At the WC level, Heusler TaNi2Ga shows a N(E) within ~0.2 eV of E_F of 0.546 states/eV per atom and a mean Fermi velocity ⟨v_F⟩ of 3.664 10⁵ m/s.